DFT results

r²SCAN gives NiCaAsN in P4/nmm, No. 129 a mean Bader charge (Ca) of 1.50 e, a mean Bader charge (Ni) of 0.03 e, a mean Bader charge (As) of 0.15 e and a mean Bader charge (N) of -1.68 e.